Calculated properties

* rhombohedral Hg5Te4S in R3m, rhombohedral, (11-20) facet: r2SCAN ionization potential 5.2 eV
* orthorhombic Cs2PbBi2 in Ibam, orthorhombic, (010) facet: r²SCAN+rVV10 ionization potential 3.0 eV